1. InGa2Al2As5 (Cm, monoclinic), (010) facet, 4.1 Å film: HSE06 EA 3.4 eV
2. Al4N3P (P3m1, trigonal), (11-20) facet, 6.5 Å film: r2SCAN EA 3.1 eV
3. In4TeSe2S (Pm), sheet, 2 layers: PBE+D3(BJ) (remark: doubtful) EA 4.6 eV
4. SiO2 (Cc, monoclinic), (010) facet, 13.1 Å film: r2SCAN EA 4.3 eV [measured: SiO2 (amorphous): electron affinity 0.9 eV (298 K)]
5. PbI2, two-dimensional (2D) nanosheet: LDA EA 3.8 eV
6. Li4NH (I41/a, tetragonal), (001) facet, 4.9 Å film: WC EA 1.3 eV
7. SiGe (Pmma), (001) surface, 5.5 Å film, hydrogen-capped: LDA EA 3.6 eV
8. Cu2O (Pn-3m, cubic), (111) facet, 9.8 Å film: PBE+rVV10L EA 4.3 eV [measured: Cu2O (cuprite, Pn-3m): electron affinity 3.3 eV (approximate)]
9. PbTe (P63/mmc), (010) surface, 7.7 Å film: PBEsol EA 4.2 eV [measured: PbTe (phase not stated): electron affinity 4.6 eV (77 K)]
10. PbHgTe2 (R3m, rhombohedral), two-dimensional (2D) nanosheet, 2 layers: PBE+D3(BJ) (remark: doubtful) EA 4.7 eV
11. BAs, Ge replacing B (Ge_{B}) in a sheet, 1 in 16: PBE (remark: doubtful) EA 4.9 eV
12. MgSiO3 (C2/m, monoclinic), (001) facet, 22.1 Å film: PBEsol EA 3.3 eV
13. Al2O3 (R3m), (11-20) surface, 9.1 Å film: HSE06@PBE EA 2.8 eV [measured: Al2O3 (phase not stated): electron affinity 1.92 eV]
14. Na3HF2 (C2/m, monoclinic), (001) facet, 12.7 Å film: PBE EA 0.8 eV
15. wurtzite CdS (P63mc, hexagonal), (11-20) facet, 6.3 Å film: PBEsol EA 4.0 eV [measured: CdS (P63mc): electron affinity 4.5 eV (approximate value)]
16. C, Li at a substitutional site (Li_{C}) in a sheet, 3.12% Li: r2SCAN (remark: doubtful) EA 3.0 eV
17. InGaSb2 (P3m1, trigonal), (11-20) facet, 6.8 Å film: HSE06 EA 4.2 eV
18. zinc-blende InSb, (110) facet, 9.1 Å film: LDA EA 4.1 eV [measured: electron affinity 4.59 eV (single crystal, (110) face, photoelectric threshold minus gap)]
19. TiO2-II (Pbcn, orthorhombic), (100) facet, 6.9 Å film: LDA EA 5.4 eV [measured: TiO2 (rutile, P42/mnm): electron affinity 4 eV (single crystal, vacuum-reduced n-type, derived using Au work function 4.9 eV, Au Schottky barrier height)]
20. Ga3B2As4Sb (R3m, rhombohedral), (11-20) facet, 7.7 Å film: PBE EA 4.1 eV
21. ilmenite-type KSbO3, (10-11) facet, 18.2 Å film: r²SCAN+D3(BJ) EA 1.8 eV
22. GeSnO4 (Cmmm, orthorhombic), (010) facet, 10.0 Å film: PBE EA 6.3 eV
23. Na2TaNbO6 (R-3), (11-20) surface, 11.1 Å film: PBE EA 3.6 eV
24. InGa5As6 (Cm, monoclinic), (010) facet, 18.6 Å film: LDA EA 4.7 eV